{"compound": "Ge3 Si7", "space_group": "R3m", "system": "+0.75% biaxial strain in the (0001) plane", "method": "GFN1-xTB (tight binding)", "mean atomic volume [A^3/atom]": 22.9}
{"compound": "Ga1 In1 K2 O4", "space_group": "P2/m", "method": "r²SCAN", "mean atomic volume [A^3/atom]": 13.3}
{"compound": "B19 VPt", "space_group": "Pmma", "system": "+3% uniaxial strain along [001]", "method": "v2-sregTM", "density of electronic states g(E) within roughly 0.2 eV on either side of the Fermi level [states/eV per atom]": 1.056, "average v_F [10⁵ m/s]": 3.073}
{"compound": "PbZnSeTe", "space_group": "Cc", "method": "GGA-PBEsol", "remark": "doubtful", "orientationally averaged electronic relative permittivity ε_r,∞": 14.16, "static refractive index n(0) averaged over directions": 3.763}
{"compound": "Ca1 Cl1 I1", "space_group": "C2/m", "system": "at 0.5 GPa", "method": "PBE0", "calculated E_g^dir [eV]": 6.243}
{"compound": "Ba1 Cu2 Mg1 O8 V2", "space_group": "P-3", "method": "GGA-PBEsol", "low-frequency dielectric constant": 12.8}
{"compound": "C3 Si5", "space_group": "R3m", "system": "+2% uniaxial strain along [0001], other dimensions held", "method": "r²SCAN", "min. optical phonon freq. at Γ (imag. as negative) [cm⁻¹]": 110.7}
{"compound": "Ni1 Ru5", "space_group": "P-6m2", "system": "on the lattice of Ru5Pt", "method": "OFR2", "density of electronic states g(E) within roughly 0.2 eV on either side of the Fermi level [states/eV per atom]": 1.065}
{"compound": "Cu3 S3 Se1 V1", "space_group": "R3m", "method": "r2SCAN+rVV10", "calculated electronic band gap [eV]": 1.11}
{"compound": "Bi4 Ca1 O8 Sr1", "space_group": "Cm", "system": "+2.4% biaxial strain in the (100) plane, other dimensions held", "method": "HISS", "calculated E_g^dir [eV]": 4.368}
{"compound": "C6 Nb3 Ta2 V1", "space_group": "P3m1", "method": "SCAN", "density of electronic states g(E) within roughly 0.4 eV on either side of the Fermi level [states/eV per atom]": 0.370}
{"compound": "Au2 Mg1 S1 Se3 Sn1", "space_group": "Cm", "method": "r²SCAN", "m_h* (harmonic average over directions) [m₀]": 0.158}
{"compound": "Cu3 La4 Zn1", "space_group": "P4/mmm", "system": "at 8 GPa", "method": "PET-OMat-S (machine-learned potential)", "min. optical phonon freq. at Γ (imag. as negative) [cm⁻¹]": 43.65}
{"compound": "WRuIr2", "space_group": "Amm2", "method": "HSE", "mean atomic volume [A^3/atom]": 14.1}
{"compound": "Ac1 As4 K2 La1 Li4", "space_group": "C2/m", "system": "+1% biaxial strain in the (001) plane", "method": "GGA-PBEsol", "remark": "doubtful", "low-frequency dielectric constant": 21.0}
{"compound": "Ag1 Al4 Cu1", "space_group": "P4/mcc", "method": "rev-vdW-DF2", "density of electronic states g(E) within roughly 0.4 eV on either side of the Fermi level [states/eV per atom]": 0.322}
{"compound": "Mo1 Ni1", "space_group": "P4/nmm", "method": "PET-OMat-S (machine-learned potential)", "remark": "without LO-TO splitting", "ω_max(Γ) [cm⁻¹]": 227}
{"compound": "Al3 As4 Cd4 Ga1 O4", "space_group": "P1", "method": "HLE16", "remark": "doubtful", "orientationally averaged electronic relative permittivity ε_r,∞": 6.657, "static refractive index n(0) averaged over directions": 2.580}
{"compound": "Mg2 S3 Te3 Zn4", "space_group": "P3m1", "method": "GGA-PBEsol", "calculated E_g^dir [eV]": 0.386}
{"compound": "MgBePb2P4", "space_group": "I-4", "method": "GGA-PBEsol", "mean atomic volume [A^3/atom]": 23.2}
{"compound": "TeSePtS6", "space_group": "Cm", "method": "HSE06+D3(BJ)", "ΔH_f [eV/atom]": -0.06}
{"compound": "Pd1 Y3 Zn2", "space_group": "P4/mmm", "method": "HSE", "calculated electronic band gap [eV]": 0.00}
{"compound": "wurtzite zinc telluride", "space_group": "P6_3mc", "system": "+1.8% shear strain between [1-100] and [11-20]", "method": "vdW-DF3-opt1", "E(ε) − E(0) [meV/atom]": 0.647, "tangential stress [GPa]": 0.408}
{"compound": "K2 Li1 Na1 Se4 Zn2", "space_group": "C222", "method": "vdW-DF2", "calculated E_g^dir [eV]": 1.111}
{"compound": "Al3 In1 N3 P1", "space_group": "Pm", "method": "PET-OMAD-S (machine-learned potential)", "remark": "without LO-TO splitting", "ω_max(Γ) [cm⁻¹]": 685}
{"compound": "S6 Ti1 V1 Zr1", "space_group": "Cm", "system": "on the lattice of ZrTiSnS6", "method": "HSE06+D3(BJ)", "highest spin moment of any atom [Bohr magnetons]": 1.060}
{"compound": "Al2 Ga1 N3", "space_group": "P-3m1", "method": "GGA-PBEsol", "G_H [GPa]": 193.3, "Young's modulus E in the Hill approximation [GPa]": 462.2, "elastic stiffness coefficient c11 [GPa]": 567.6, "elastic stiffness coefficient c12 [GPa]": 120.0, "elastic stiffness coefficient c13 [GPa]": 71.43}
{"compound": "At3 In1", "space_group": "C2/m", "method": "DFT-LDA", "remark": "doubtful", "m_e* [m₀]": 0.10}
{"compound": "B1 Co1 Lu1 N1", "space_group": "P4/nmm", "method": "r2SCAN+rVV10", "density of electronic states g(E) within roughly 0.2 eV on either side of the Fermi level [states/eV per atom]": 0.226}
{"compound": "Ag3 Au4 In1 Sr4", "space_group": "P1", "method": "GGA-PBEsol", "calculated density [g/cm3]": 8.891, "average nearest-neighbor distance [Å]": 2.918, "unit-cell parameter a [Å]": 5.954, "unit-cell parameter b [Å]": 6.171, "c [Å]": 8.939, "average nearest-neighbor distance around Ag (CN = 10) [Å]": 3.164}
{"compound": "ZrCuAg", "space_group": "P4/nmm", "method": "EAM (force field)", "elastic stiffness coefficient c44 [GPa]": 48.08, "ν_H": 0.369, "polycrystalline P-wave velocity [km s⁻¹]": 3.829, "aggregate shear-wave velocity V_S [km s⁻¹]": 1.744, "θ_D from elastic constants [K]": 226.4}
{"compound": "C1 Ti1 Zr3", "space_group": "Pm-3m", "method": "GGA-PBEsol", "bulk modulus B_0 [GPa]": 139}